According to PBE+D3(BJ), Mg incorporated on the In sublattice in trigonal InAlPSb [P3m1] (25% Mg-doped) has a density of states within about 0.4 eV of the Fermi energy of 0.149 states/eV per atom.